Computed values

formula	space group	case	theory	volume [Å³ per atom]
ordered W₀.₅Mo₀.₅O₃	Amm2, orthorhombic	-1.5% uniaxial strain along [010]	r2SCAN	14.0
Ti2ZrCN2	P3m1	+1% uniaxial strain along [1-100]	PET-OMat-S (machine-learned potential)	10.8